r2SCAN, with a core hole gives pyrite-type PtBi2 (Pa-3) (element: Pt) a mean Pt 4f7/2 core-level binding energy from core-hole calculations of 71.88 eV and a site-to-site spread in Pt 4f7/2 binding energy (max − min) of 0.00 eV.